Computed values

formula, space group, case, theory, average nearest-neighbor outward relaxation at the defect site [angstrom], displacement d_max of the most displaced host atom [angstrom]
FrMnF3, "Pm-3m, No. 221", "neutral V_F center, calculated in a cell of 30 atoms", GGA-PBEsol, 0.005, 0.136
Al2BAs3, "I-4m2, No. 119", "neutral As_B center, calculated in a cell of 30 atoms", r²SCAN, 0.429, 0.437
SrCaSSe, R3m, "neutral Sr vacancy, 28-atom cell", r²SCAN, 0.069, 0.141
Cs3Rb2CuSb2, "R-3m, No. 166", "neutral V_Cs center (next to 4 Cs, 3 Cu, 4 Rb and 3 Sb), calculated in a cell of 32 atoms", r²SCAN, -0.148, 0.854
VRuAg2, "P4/nmm, No. 129", "neutral vanadium-on-Ru antisite defect, calculated in a cell of 32 atoms", r²SCAN, -0.006, 0.053
Cu4InSb, "F-43m, No. 216", "neutral Cu_In center, calculated in a cell of 24 atoms", r²SCAN, -0.082, 0.333
GaPOS3, P1, "neutral P-on-Ga antisite, 36-atom cell", HSE, -0.168, 0.647
Au4InP10, R3m, "neutral P vacancy (site 3 of 4), 30-atom cell", r²SCAN, -0.062, 0.309